Calculated properties

[optB88-vdW//rev-vdW-DF2] the reaction Mo((CH3)3CNH)((CH3)3CN)(NH)* → Mo((CH3)3CNH2)((CH3)3CN)N* on Mo/N-terminated β-Mo2N(001) (remark: this method puts whole depositions too far uphill): reaction energy with each species adsorbed separately = 0.69 eV
[optB88-vdW//rev-vdW-DF2] SiF2 adsorbed on the Mo (321) facet (remark: the same calculation in rev-vdW-DF2 missed its lab check on binding energies): harmonic-oscillator adsorption free energy at 10 Pa, 200 °C = -1.58 eV, harmonic-oscillator adsorption free energy at 10 Pa, 300 °C = -1.32 eV, harmonic-oscillator adsorption free energy at 10 Pa, 400 °C = -1.07 eV
[ωB97M-V//r2SCAN+rVV10] (0001)-oriented α-Al2O3 with a hydroxylated surface, 15.3 bridge-bonded OH per nm², reaction OH* + EtSH → SEt* + H2O (surface group's replacement), 1.37 nm² supercell (remark: not checked against measurements; the product isn't quite the equation's): E_rxn (separated products vs. separated reactants) = 2.53 eV, product-complex energy relative to the separated reactants (products adsorbed, not yet desorbed) = 1.59 eV, energy cost of desorbing the gaseous product from the surface = 0.94 eV
[r2SCAN+rVV10] substrate-free Hf0.5Zr0.5O2 film 8 cation layers thick, cut parallel to the (001) plane of the antipolar Pbca crystal, clean slab, Hf and Zr on alternating planes, indexed to a 10.0 × 5.2 × 5.1 Å bulk cell (remark: not checked against measurements): effective co-ordination number of cation layer 1, counting inwards from each face and averaging the two = 5.0, effective co-ordination number of cation layer 2, counting inwards from each face and averaging the two = 6.7, effective co-ordination number of cation layer 3, counting inwards from each face and averaging the two = 6.8, effective co-ordination number of cation layer 4, counting inwards from each face and averaging the two = 6.9
[HSE06 on r2SCAN geometries] amorphous InGaZnO4, In atom (bonded to 6 O; 3.03 Å from the defect) at interstitial H (charge -1; as a hydroxyl; nearest metals Ga at 2.6 Å, Zn at 2.6 Å, Zn at 2.7 Å, In at 3.0 Å and Ga at 3.2 Å) (remark: such values missed their lab check, which had only other elements; a learned potential made the glass; it may ionize in a larger cell; metals trap two of the electrons, and in HSE06 such forms are almost never as stable as charge +1; includes a lasting rearrangement of the glass; the sign means little, as η is near 1): C_Q(¹¹⁵In) = -190 MHz
[r2SCAN with semicore states] amorphous oxide of In and Ga in the atomic ratio 3:1, In atom (bonded to 6 O at 2.10 to 2.30 Å), melt-quench model no. 2, without defects (remark: such values missed their lab check, which had only other elements; a learned potential made the glass): C_Q(¹¹⁵In) = -182 MHz
[r2SCAN] N3≡Ga• dangling bond near the Al2SiO5/GaN(0001) interface, 0.8 Å from the Al2SiO5/Ga-face GaN(0001) interface (interface 1), on the GaN side (remark: one site in one model; the same calculation in HSE06 failed its lab check on Si and SiC): effective correlation energy U_eff at charge state 0 = 0.67 eV
[ωB97M-V//ωB97X-D3(BJ)] appearance of O⁺ from gaseous RhO(OH)2 under electron impact (co-products: Rh(OH)2 + 2 e⁻) (remark: not checked against measurements): minimum energy thermochemically required for the reaction at 0 K = 17.27 eV
[transition-state theory on r2SCAN+rVV10] O-terminated TiN(111) with 1 ML O on the sites of the next N layer and H on 1/3 of the O atoms, reaction OH* + H2 → H* + H2O, supercell area 0.93 nm², p_gas = 10 Pa (remark: this method missed its lab check on barriers): Arrhenius activation energy of the reaction from the adsorbed state at 250 °C = 2.65 eV, log10 of the pre-exponential factor for the reaction from the adsorbed state in s⁻¹ at 250 °C = 10.5, log10[k(250 °C)/s⁻¹] for the adsorbed precursor state reacting = -15.0, decadic logarithm of the reverse reaction rate constant, k in s⁻¹, at 250 °C = -2.2, log10 of the reaction probability per surface collision at 250 °C = -27.9
[ωB97X-D3(BJ) (ωB97X-V for some structures)] gas-phase ligand exchange Ru(Me-amd)2(CO)2 + SiH2Cl2 → Ru(Me-amd)Cl(CO)2 + SiH2ClN(C(CH3)(NCH3))(CH3), Me-amd: N,N'-dimethylacetamidinate: entropy of reaction at 298 K and 1 bar = 17.8 J/(mol K), ΣZPE(products) − ΣZPE(reactants) = 1.0 kJ/mol
[r2SCAN ΔSCF] quartz (silica) (P3221, trigonal), complex of an arsenic-for-silicon substitution and a silicon-site vacancy (AsSi–VSi), charge -3, atom: Si with 5 O at 1.63 to 1.83 Å, 1.8 Å from the defect (remark: such values missed their lab check; the frozen core may make Si's shifts 10 to 20% too large): screening contribution to the Si 2p binding-energy shift with respect to the pristine crystal = -0.21 eV
[r2SCAN] substitutional S on Ni sites at the (111) twin boundary of MnP-type NiSi, replacing nickel 0.8 Å from the grain-boundary plane, one solute atom for every 1.14 nm² (remark: not checked against measurements): segregation energy relative to a substitutional site in bulk NiSi (negative = favorable segregation) = -1.12 eV
[PBE0-D3(BJ)/SMD//B3LYP-D4] aqueous-phase reaction in which H2O2 oxidizes the Si-H bond of a SiH2(GeH3)-H cluster used to model SiGe, 3 extra explicit H2O, [etchant] = 1 M, multistep oxidation pathway (remark: this method missed its lab check; in ωB97M-V/SMD it lies below a neighboring minimum, so is no barrier from that side): ΔG(separated reactants → TS1) for Si-O formation with 2 H transfers at 25 °C = 93.7 kJ/mol
[ωB97M-V//ωB97X-D3(BJ)] electron-impact ion-pair formation from gas-phase WH2F3 giving WH2F2⁺ and F⁻ (remark: not checked against measurements): minimum energy thermochemically required for the reaction at 0 K = 9.69 eV
[HSE06 on r2SCAN geometries] amorphous In-Ga oxide (In:Ga = 2:1), In atom (neighbours O at 2.02, 2.09 and 2.16 Å; nearest metal In at 3.21 Å; 1.88 Å from the defect) with the most spin in its sphere at an O vacancy (charge +1; the missing O was bonded to 3 In; nearest metals In at 1.9 Å, In at 2.1 Å, In at 2.3 Å, In at 3.4 Å and In at 3.4 Å) (remark: not checked against measurements; a learned potential made the glass; this method's Ga and In couplings were 30 to 70% too small in two measured radicals; the isotropic part lacks core polarization; this form is never the stable one in HSE06): ¹¹⁵In isotropic hyperfine coupling constant = 3099 MHz, smallest-magnitude principal value of the ¹¹⁵In hyperfine tensor = 3012 MHz, principal hyperfine parameter Aii of ¹¹⁵In (second largest in magnitude) = 3016 MHz, largest-magnitude principal value of the ¹¹⁵In hyperfine tensor = 3268 MHz
[r2SCAN+rVV10] wurtzite-structure Al0.67Sc0.33N with 8.33% of its cation sites occupied by Ga, (0001) film, -1% epitaxial strain, one Al28Sc16Ga4N48 SQS supercell, single-domain state (remark: this method missed its lab check): piezoelectric strain coefficient d33,f of a clamped thin film, normal to the film plane = 8.78 pm/V
[r2SCAN] amorphous oxide of In and Zn in the atomic ratio 1:1, O atom (neighbours Zn at 1.90 Å (which has 4 O), Zn at 2.04 Å (4 O), In at 2.11 Å (6 O), In at 2.21 Å (6 O)), melt-quench model no. 1, without defects (remark: not checked against measurements; a learned potential made the glass): O 1s binding energy shift in the initial-state approximation, relative to the O mean in the pristine film = -0.11 eV
[harmonic transition-state theory on RPBE//rev-vdW-DF2] the reaction Ru(dmbd)(CO)3* + O* → Ru(CH3C(CH)C(CH2)CH3)(CO)3* + OH* on Ru(0001), dmbd: 2,3-dimethylbutadiene (remark: a ligand is bound by another atom than usual): log10(kf/s⁻¹) at 200 °C, per site at unit coverages = -2.9, log10(kf/s⁻¹) at 300 °C, per site at unit coverages = 0.1, log10(kf/s⁻¹) at 400 °C, per site at unit coverages = 2.1
[BEEF-vdW + harmonic transition-state theory on rescaled rev-vdW-DF2 geometries and vibrations] oxygen diffusion from below toward the θ-CuAl2(001) surface with Al termination, O_sub → O_ads at 1.4 atoms nm⁻², minimum-energy sites, subsurface site taken within the first 2.15 Å (remark: not checked against measurements): log₁₀ k (T = 200 °C, k in s⁻¹) = 3.8, log₁₀ k (T = 300 °C, k in s⁻¹) = 5.4, log₁₀ k (T = 400 °C, k in s⁻¹) = 6.6
[rev-vdW-DF2] reaction Mo(N(CH3)2)3* → Mo(N(CH3)2)2* + N(CH3)2* on Si-terminated tetragonal MoSi2(112) (remark: this method puts whole depositions too far uphill): reaction energy with each species adsorbed separately = -1.00 eV
[r2SCAN] amorphous In-Ga-Zn oxide (In:Ga:Zn = 5:1:3), O atom (bonded to 1 In, 1 Ga and 1 Zn; 3.21 Å from the defect) at an O vacancy holding two H (charge +2; as one H on metal and a hydroxyl; the missing O was bonded to 3 In and 1 Ga; nearest metals Ga at 1.8 Å, In at 2.3 Å, In at 2.3 Å, In at 2.3 Å and In at 3.5 Å) (remark: such values missed their lab check; a learned potential made the glass): electric quadrupole coupling constant C_Q of the O-17 nucleus = 4.95 MHz, quadrupolar asymmetry = 0.23
[HSE06-D3(BJ)//r2SCAN+rVV10] OH-terminated β-Ga2O3(010) with 5.8 terminal OH/nm² plus 5.8 bridging OH/nm², reaction O-GaMe2* + O3 → O-GaMe(OOOMe)* (oxidant's insertion; following O-H* + GaMe3 → O-GaMe2* + CH4; the grafted Ga is bonded to one O and one OH of the surface), 1.37 nm² supercell (remark: not checked against measurements; an electron probably moves on adsorption; the surface has already gained unpaired spins): adsorption energy before reaction, E(adsorbed) − E(separated) = -0.33 eV
[B2GP-PLYP-D3(BJ)//ωB97X-D3(BJ)] gas-phase DI channel e⁻ + SiCl3(O2CH) → 2e⁻ + SiCl2(O2CH)⁺ + Cl (remark: not checked against measurements): minimum energy thermochemically required for the reaction at 0 K = 11.42 eV
[PBEsol] alpha-tantalum, interstitial nitrogen (N_{i}), minimum-energy geometry along the jump path (remark: this method missed its lab check): lowest eigenvalue of the elastic dipole tensor (positive for lattice expansion) = 5.4 eV, second-largest principal component of the elastic dipole tensor (positive if the defect expands the lattice) = 5.4 eV, maximum eigenvalue of the elastic dipole tensor Pij (positive = expansive) = 14.4 eV
[optB88-vdW//rev-vdW-DF2] CH3CH(CH2)NCHCNC(CH2)CH2 adsorbed on the Ni (111) facet (remark: the same calculation in rev-vdW-DF2 missed its lab check): formation energy referenced to gas-phase CH4, NH3 and H2 = 8.03 eV
[a collision-limit estimate on CCSD(T)//PBE0-D3(BJ)] gas-phase reaction Cu(hfac)(CO) → Cu(hfac) + CO, hfac: hexafluoroacetylacetonato (remark: not checked against measurements): log₁₀ of the upper-bound high-pressure-limit rate coefficient in s⁻¹ at 200 °C = 0.9, log₁₀ of the upper-bound high-pressure-limit rate coefficient in s⁻¹ at 300 °C = 3.8, log₁₀ of the upper-bound high-pressure-limit rate coefficient in s⁻¹ at 400 °C = 5.9
[r2SCAN+rVV10] monoclinic (P21/c) Hf0.5Zr0.5O2 with Lu on 12.5% of the cation sites and compensating vacancies on 3.12% of the O sites, stress-free, one quasi-random Hf14Zr14Lu4O62 cell: O effective coordination number = 3.4, mean bond length of oxygen atoms = 2.137 angstrom
[transition-state theory on rev-vdW-DF2//r2SCAN+rVV10] Ge(100) 2×1 with both atoms of every dimer bearing one Cl, etch step Cl2(g) → Cl (on its neighbour Ge) + Cl (on the site's own Ge), with the surface's Ge-Ge (the named bond) parted (the first reaction of Cl2 near the Ge-Ge back bond of (*Ge)2GeCl2; once the site has reacted with 1 Cl2), 1.28 nm² supercell (remark: r2SCAN+rVV10 missed its lab check on barriers; another bond may react more easily; includes the strain of a crowded layer): log10 of the rate of passing over the activation barrier in s⁻¹ per available site, gas reactant at 1 Torr, 25 °C = -0.3, log10 of the rate of passing over the activation barrier in s⁻¹ per available site, gas reactant at 1 Torr, 250 °C = 1.0, log10 of the rate of passing over the activation barrier in s⁻¹ per available site, gas reactant at 1 Torr, 600 °C = 1.8, lg(k/s⁻¹) at 25 °C, reactant already adsorbed = 6.4, lg(k/s⁻¹) at 250 °C, reactant already adsorbed = 8.7
[HSE06-D3(BJ)//r2SCAN+rVV10 with a ωB97M-V cluster correction] otherwise passivated Si(001)-(2×1):H surface, reaction Ga(C2H5)2* → GaH(C2H5)* + C2H4(g) (β-hydride elimination; the group's β H atom goes to the Ga atom that bore the alkyl) at the two atoms of one dimer (Si-Ga(C2H5)2 and Si-H), cell area 2.36 nm² (remark: not checked against measurements): E(separated products) − E(initial state) = 1.41 eV
[B2GP-PLYP-D3(BJ)//ωB97X-D3(BJ)] gas-phase electron-impact dissociative ionization SnHCl2 + e⁻ → SnHCl⁺ (rearranged) + Cl + 2e⁻ (remark: not checked against measurements): minimum energy thermochemically required for the reaction at 0 K = 10.85 eV
[rev-vdW-DF2] surface reaction CH3CH(CH3)NCHCHNC(CH2)CH3* → CH3CH(CH3)NCHCNC(CH2)CH3* + H* on the Ni-terminated δ-Ni2Si(100) surface (axes b < a < c): C–H distance in the transition state, breaking bond = 1.50 angstrom, magnitude of the TS imaginary frequency with the slab atoms held fixed = 733 1/cm, net adsorbate charge at the transition state from Bader analysis = -0.32 e, zero-point energy contribution to the forward activation barrier = -0.16 eV
[HSE06 on r2SCAN geometries] amorphous In-Ga oxide (In:Ga = 1:1), O atom (bonded to 2 In and 2 Ga; 3.58 Å from the defect) at an O vacancy (charge 0; the missing O was bonded to 3 In and 1 Ga; nearest metals Ga at 1.7 Å, In at 2.0 Å, In at 2.5 Å, In at 2.7 Å and In at 3.2 Å) (remark: such values missed their lab check; a learned potential made the glass; it may ionize in a larger cell): electric quadrupole coupling constant C_Q of the O-17 nucleus = 2.01 MHz